First-principles data

Calculations on a thin (100)-oriented layer of Ba2MgAsSb (≈10-Å-thick layer with the outermost Ba substituted by Sr, indices in the ordered crystal's lattice basis) with DFT-LDA yield an ionization energy of 3.88 eV.
Calculations on the (010) surface of La4Br5Cl (C2/m) (4.0 Å film) with TM yield an ionization energy of 2.60 eV.
With HSE12s, we obtain for the (11-20) ZnMoF6 surface (R-3) (13.0 Å thick layer) an ionization energy of 7.87 eV.
With AM05, we obtain for the (11-20) Ga4AlP5 surface (R3m) (7.7 Å thick layer) an ionization energy of 5.30 eV.
Calculations on a free-standing 2D crystal of W3Mo2S7Se3 (Cm) (layer number N = 1) with r2SCAN+D3(BJ) (remark: doubtful) yield an ionization energy of 5.59 eV.
With r2SCAN+rVV10, we obtain for the (10-11) surface of BaBi2O6 (P-31m) (7.4 Å film) an ionization energy of 6.69 eV.
With HSE12, we obtain for the (11-20) In4AlN2As3 surface (R3m) (7.8 Å thick layer) (remark: doubtful: this k-mesh is coarse for a metal) an ionization energy of 5.54 eV.
With HISS, we obtain for the (10-11) surface of Li2ZrF6 (P-31m) (12.6 Å film) an ionization energy of 12.35 eV.
Calculations on the (1 0 0) alpha-vanadia surface (Pmmn) (3.5 Å thick layer) with DFT (PBEsol) yield an ionization energy of 7.66 eV.
With DFT (PBEsol), we obtain for the (1 0 0) HfGeSi2O8 surface (Cmm2) (9.2 Å thick layer) an ionization energy of 7.06 eV.
Calculations on a free-standing 2D crystal of Sc2Bi2Sb2Te9 (Cm) (layer number N = 1) with rVV10 yield an ionization energy of 5.30 eV.
With DFT (r2SCAN), we obtain for the (1 0 0) tetragonal yttrium oxide chloride surface (3.9 Å thick layer) an ionization energy of 7.50 eV.